First-principles data

Crystal & Case & Method & Remark & Transition level below conduction band (-1/-2) [eV] \\
\hline
an interstitial O2 molecule in amorphous In-Ga oxide (In:Ga = 1:5) & at a site beside a void where it rests at charge 0 as a triplet O2 molecule, with O bonded to In at 2.55 Å, and O bonded to no metal & HSE06 (relaxed in HSE06) & a learned potential made the glass; not checked against measurements, and a related check on crystals missed; one site in one model & 0.79 \\